{"formula": "hexagonal MoN", "sg": "P63/mmc, #194", "xc": "r²SCAN", "resistivity at 300 K (a) [μΩ cm]": 14, "resistivity at 300 K (c) [μΩ cm]": 58}